Calculated properties

a-InGaZnO4 at a low density of 5.24 g/cm³, random O atom, in the absence of defects | r2SCAN with half a core hole (remark: such values missed their lab check; a learned potential made the glass) | centroid of the O K-edge absorption (over 528 to 548 eV, with 1 eV broadening, calibrated to ZnO's measured peak, mean over 64 sites): 538.85 eV | centroid of the O K-edge absorption (over 528 to 548 eV, with 1 eV broadening, calibrated to ZnO's measured peak, lowest of 64 sites): 538.16 eV | centroid of the O K-edge absorption (over 528 to 548 eV, with 1 eV broadening, calibrated to ZnO's measured peak, highest of 64 sites): 539.66 eV | scatter (1σ) of the centroid of the O K-edge absorption (over 64 sites): 0.30 eV | centroid of the O K-edge absorption (over 528 to 548 eV, with 1 eV broadening, calibrated to ZnO's measured peak, mean over the 6 sites where it's bonded to 2 Ga and 1 Zn): 539.16 eV | centroid of the O K-edge absorption (over 528 to 548 eV, with 1 eV broadening, calibrated to ZnO's measured peak, mean over the 3 sites where it's bonded to 3 Ga): 539.52 eV
amorphous gallium zinc oxide with an atomic Ga:Zn ratio of 1:2, hydroxyl's O at interstitial H (charge +1) | r2SCAN with half a core hole (remark: such values missed their lab check; a learned potential made the glass; most sites include a lasting rearrangement of the glass) | centroid of the O K-edge absorption (over 528 to 548 eV, with 1 eV broadening, calibrated to ZnO's measured peak, mean over the 7 sites where it's bonded to 1 Ga and 1 Zn): 540.25 eV | centroid of the O K-edge absorption (over 528 to 548 eV, with 1 eV broadening, calibrated to ZnO's measured peak, mean over the 6 sites where it's bonded to 1 Ga and 2 Zn): 540.35 eV | centroid of the O K-edge absorption (over 528 to 548 eV, with 1 eV broadening, calibrated to ZnO's measured peak, mean over the 3 sites where it's bonded to 2 Zn): 540.26 eV | centroid of the O K-edge absorption (over 528 to 548 eV, with 1 eV broadening, calibrated to ZnO's measured peak, mean over the 9 sites where it's bonded to 3 Zn): 540.10 eV | shift of the onset of the O K-edge absorption (relative to the same atom without the defect, mean over 27 sites): 1.97 eV | shift of the onset of the O K-edge absorption (relative to the same atom without the defect, lowest of 27 sites): 1.21 eV
amorphous indium zinc oxide with an atomic In:Zn ratio of 5:1, random O atom, in the absence of defects | r2SCAN with half a core hole (remark: such values missed their lab check; a learned potential made the glass) | centroid of the O K-edge absorption (over 528 to 548 eV, with 1 eV broadening, calibrated to ZnO's measured peak, mean over the 3 sites where it's bonded to 2 In and 2 Zn): 538.54 eV | centroid of the O K-edge absorption (over 528 to 548 eV, with 1 eV broadening, calibrated to ZnO's measured peak, mean over the 17 sites where it's bonded to 3 In): 538.34 eV | centroid of the O K-edge absorption (over 528 to 548 eV, with 1 eV broadening, calibrated to ZnO's measured peak, mean over the 16 sites where it's bonded to 3 In and 1 Zn): 538.44 eV | centroid of the O K-edge absorption (over 528 to 548 eV, with 1 eV broadening, calibrated to ZnO's measured peak, mean over the 18 sites where it's bonded to 4 In): 538.30 eV
amorphous indium zinc oxide with an atomic In:Zn ratio of 1:3, O atom (of those within 4 Å) whose 1s level changes most at an O vacancy (charge 0) | LAK with a full core hole on r2SCAN geometries (remark: such values missed their lab check; a learned potential made the glass; most sites may ionize in a larger cell; some sites aren't minima in HSE06; some sites include a lasting rearrangement of the glass) | centroid of the O K-edge absorption (over 528 to 548 eV, with 1 eV broadening, calibrated to ZnO's measured peak, mean over the 3 sites where it's bonded to 2 In and 2 Zn): 538.61 eV | centroid of the O K-edge absorption (over 528 to 548 eV, with 1 eV broadening, calibrated to ZnO's measured peak, mean over the 4 sites where it's bonded to 3 In and 1 Zn): 538.18 eV | centroid of the O K-edge absorption (over 528 to 548 eV, with 1 eV broadening, calibrated to ZnO's measured peak, mean over the 11 sites where it's bonded to 1 In and 3 Zn): 538.44 eV | centroid of the O K-edge absorption (over 528 to 548 eV, with 1 eV broadening, calibrated to ZnO's measured peak, mean over the 7 sites where it's bonded to 4 Zn): 538.49 eV | shift of the onset of the O K-edge absorption (relative to the same atom without the defect, mean over 27 sites): -0.24 eV | shift of the onset of the O K-edge absorption (relative to the same atom without the defect, lowest of 27 sites): -0.94 eV
amorphous In-Ga-Zn oxide (In:Ga:Zn = 2:1:3), random O atom, defect-free | LAK with a full core hole on r2SCAN geometries (remark: such values missed their lab check; a learned potential made the glass) | centroid of the O K-edge absorption (over 528 to 548 eV, with 1 eV broadening, calibrated to ZnO's measured peak, mean over 56 sites): 538.42 eV | centroid of the O K-edge absorption (over 528 to 548 eV, with 1 eV broadening, calibrated to ZnO's measured peak, lowest of 56 sites): 537.79 eV | centroid of the O K-edge absorption (over 528 to 548 eV, with 1 eV broadening, calibrated to ZnO's measured peak, highest of 56 sites): 539.09 eV | scatter (1σ) of the centroid of the O K-edge absorption (over 56 sites): 0.28 eV | centroid of the O K-edge absorption (over 528 to 548 eV, with 1 eV broadening, calibrated to ZnO's measured peak, mean over the 3 sites where it's bonded to 1 Ga and 2 Zn): 538.62 eV | centroid of the O K-edge absorption (over 528 to 548 eV, with 1 eV broadening, calibrated to ZnO's measured peak, mean over the 3 sites where it's bonded to 1 Ga and 3 Zn): 538.38 eV
amorphous In-Ga-Zn oxide (In:Ga:Zn = 3:1:2), hydroxyl's O at interstitial H (charge +1) | r2SCAN with half a core hole (remark: such values missed their lab check; a learned potential made the glass; some sites aren't minima in HSE06; some sites include a lasting rearrangement of the glass) | centroid of the O K-edge absorption (over 528 to 548 eV, with 1 eV broadening, calibrated to ZnO's measured peak, mean over the 9 sites where it's bonded to 2 In and 1 Zn): 539.99 eV | centroid of the O K-edge absorption (over 528 to 548 eV, with 1 eV broadening, calibrated to ZnO's measured peak, mean over the 6 sites where it's bonded to 3 In): 539.73 eV | shift of the onset of the O K-edge absorption (relative to the same atom without the defect, mean over 29 sites): 2.14 eV | shift of the onset of the O K-edge absorption (relative to the same atom without the defect, lowest of 29 sites): 1.00 eV | shift of the onset of the O K-edge absorption (relative to the same atom without the defect, highest of 29 sites): 3.40 eV | scatter (1σ) of the shift of the onset of the O K-edge absorption (over 29 sites): 0.45 eV
In2O3 in the amorphous phase, O atom (of those within 4 Å) whose 1s level changes most at an O vacancy (charge +2) | LAK with a full core hole on r2SCAN geometries (remark: such values missed their lab check; a learned potential made the glass; some sites aren't minima in HSE06; some sites include a lasting rearrangement of the glass) | centroid of the O K-edge absorption (over 528 to 548 eV, with 1 eV broadening, calibrated to ZnO's measured peak, mean over 29 sites): 538.12 eV | centroid of the O K-edge absorption (over 528 to 548 eV, with 1 eV broadening, calibrated to ZnO's measured peak, lowest of 29 sites): 537.75 eV | centroid of the O K-edge absorption (over 528 to 548 eV, with 1 eV broadening, calibrated to ZnO's measured peak, highest of 29 sites): 538.66 eV | scatter (1σ) of the centroid of the O K-edge absorption (over 29 sites): 0.23 eV | centroid of the O K-edge absorption (over 528 to 548 eV, with 1 eV broadening, calibrated to ZnO's measured peak, mean over the 17 sites where it's bonded to 3 In): 538.17 eV | centroid of the O K-edge absorption (over 528 to 548 eV, with 1 eV broadening, calibrated to ZnO's measured peak, mean over the 11 sites where it's bonded to 4 In): 538.06 eV